Calculated properties

## Ti9Ni7 in Amm2, no spin
r²SCAN results
formation enthalpy: -0.2 eV/atom

## La2CoMnO6 in P21/c, monoclinic
HSE06 results
formation enthalpy: -2.7 eV/atom